Simulation summary

scalar-relativistic r2SCAN gives the isolated neutral In–Bi diatomic system (lowest electronic state found) a HOMO energy at 0.4 Å of -4.18 eV, a HOMO energy at 0.45 Å of -3.49 eV, a HOMO energy at 0.5 Å of -3.81 eV, a HOMO energy at 0.6 Å of -3.95 eV, a HOMO energy at 0.7 Å of -2.69 eV and a HOMO energy at 0.8 Å of -1.72 eV. r2SCAN+rVV10//rev-vdW-DF2 gives CH2CN adsorbed on Ni(111) (remark: the same calculation in rev-vdW-DF2 missed its lab check) a formation energy taking CH$_4$(g), NH$_3$(g) and H$_2$(g) as reference states of 2.98 eV. RPBE ΔSCF on r2SCAN+rVV10 geometries gives a C atom (in C5HF6O2; bonded to O and 2 C; one of 2 alike) of reacted hexafluoroacetylacetone (enol) (split into C5HF6O2 (on Mo) and H (on O)) on Mo(110), with half a layer of O in threefold hollows (2×1) (coverage 0.89 per nm²) (remark: its lab check passed, but had no case like this; other products may be lower) a binding energy of the C 1s photoemission line (zero at the Fermi level, calibrated using one measured line) of 284.70 eV. transition-state theory on ωB97M-V//PBE0-D3(BJ) gives the gas-phase reaction Te(iPr)2 + H2O → Te(iPr)(OH) + C3H8 (remark: not checked against measurements; the barrier from the reactants' complex may be much higher) a log10 of the pseudo-first-order rate constant in s⁻¹ at 100 Pa of co-reactant and 200 °C of -24.5, a log10 of the pseudo-first-order rate constant in s⁻¹ at 100 Pa of co-reactant and 300 °C of -19.8 and a log10 of the pseudo-first-order rate constant in s⁻¹ at 100 Pa of co-reactant and 400 °C of -16.4.